Computed values

Q: What does AM05 give for Ba2MgO6Se (Fm-3m, #225)?
A: The modulus of rigidity (Hill average) is 77.80 GPa, the modulus of elasticity (Hill average) is 193.2 GPa, the elastic constant C11 is 193.8 GPa, the elastic constant C12 is 89.77 GPa and the elastic constant C44 is 101.9 GPa.

Task: estimate the PET-OMat-S (machine-learned potential) result for AlAsSZn (R3m, #160).
Answer: modulus of rigidity (Hill average) 35.94 GPa, modulus of elasticity (Hill average) 90.93 GPa, elastic constant C11 117.6 GPa, elastic constant C12 40.11 GPa, elastic constant C13 33.32 GPa and elastic constant C33 131.9 GPa

Q: What does PET-OMAD-S (machine-learned potential) give for CaNPdSi (P4/nmm, #129)?
A: The modulus of rigidity (Hill average) is 55.14 GPa, the modulus of elasticity (Hill average) is 142.7 GPa, the elastic constant C11 is 152.3 GPa, the elastic constant C12 is 88.78 GPa, the elastic constant C13 is 82.19 GPa and the elastic constant C33 is 243.9 GPa.

Task: estimate the DFT (PBEsol) result for Au2Bi2CsK3 (Pm, #6).
Answer: modulus of rigidity (Hill average) 6.41 GPa, modulus of elasticity (Hill average) 16.92 GPa, maximum phonon frequency at Γ (simulation cell) 152.6 cm⁻¹, Poisson's ratio (Hill) 0.319, aggregate compressional wave velocity VP 1.995 km/s and speed of sound (shear waves, polycrystal) 1.029 km/s

Task: estimate the PET-MAD-S 1.6 (machine-learned potential) result for LaMg4Zn3 (P4/mmm, #123) (remark: doubtful: the cell is unstable against strain in DFT).
Answer: modulus of rigidity (Hill average) 9.57 GPa, modulus of elasticity (Hill average) 26.93 GPa, elastic constant C11 56.55 GPa, elastic constant C12 55.95 GPa, elastic constant C13 35.26 GPa and elastic constant C33 67.69 GPa

Task: estimate the DFT (PBEsol) result for scheelite-type CaMoO4 (I41/a, #88).
Answer: modulus of rigidity (Hill average) 36.53 GPa, modulus of elasticity (Hill average) 95.44 GPa, elastic constant C11 144.5 GPa, elastic constant C12 65.42 GPa, elastic constant C13 49.21 GPa and elastic constant C33 126.8 GPa
When it is measured, the shear modulus is 40 GPa, the Young's modulus is 103 GPa, the C11 is 144.7 GPa (tetragonal, single crystal, 298 K), the C12 is 64.8 GPa (single crystal, 293 K), the C13 is 44.6 GPa (single crystal) and the C33 is 126.5 GPa (single crystal).

Task: estimate the vdW-DF-C09 result for ClSeY (F-43m, #216).
Answer: modulus of rigidity (Hill average) 19.77 GPa, modulus of elasticity (Hill average) 54.23 GPa, elastic constant C11 149.0 GPa, elastic constant C12 31.28 GPa and elastic constant C44 7.48 GPa

Q: What does DFT (PBEsol) give for InGaAl4N3P3 (Cm)?
A: The modulus of rigidity (Hill average) is 58.25 GPa, the modulus of elasticity (Hill average) is 150.0 GPa, the maximum phonon frequency at Γ (simulation cell) is 693.0 cm⁻¹, the formation energy referenced to the Cm phases of Ga2Al4N3P3 and In2Al4N3P3 is -2.198 meV/atom, the Poisson's ratio (Hill) is 0.288 and the empirically estimated Vickers hardness is 8.796 GPa.

Task: estimate the PET-OMAD-S (machine-learned potential) result for ordered AgTe0.5S0.5 (Cmc21, #36).
Answer: modulus of rigidity (Hill average) 13.47 GPa, modulus of elasticity (Hill average) 37.46 GPa, Poisson's ratio (Hill) 0.390, aggregate compressional wave velocity VP 3.368 km/s, speed of sound (shear waves, polycrystal) 1.429 km/s and Debye temperature from elastic wave velocities 167.6 K

Task: estimate the r2SCAN meta-GGA result for Ba2OTe (P4/nmm).
Answer: modulus of rigidity (Hill average) 16.89 GPa, modulus of elasticity (Hill average) 44.19 GPa, elastic constant C11 62.57 GPa, elastic constant C12 46.86 GPa and elastic constant C13 14.24 GPa

Task: estimate the PET-MAD-S 1.6 (machine-learned potential) result for In2Al2AsSb3 (R3m).
Answer: modulus of rigidity (Hill average) 23.71 GPa, modulus of elasticity (Hill average) 61.26 GPa, elastic constant C11 85.68 GPa, elastic constant C12 33.36 GPa, elastic constant C13 27.52 GPa and elastic constant C33 93.88 GPa

Q: What does DFT (PBEsol) give for Cu2In4SbPS4 (C222)?
A: The modulus of rigidity (Hill average) is 23.71 GPa, the modulus of elasticity (Hill average) is 63.46 GPa, the Poisson's ratio (Hill) is 0.339, the aggregate compressional wave velocity VP is 4.366 km/s, the speed of sound (shear waves, polycrystal) is 2.157 km/s and the Debye temperature from elastic wave velocities is 251.5 K.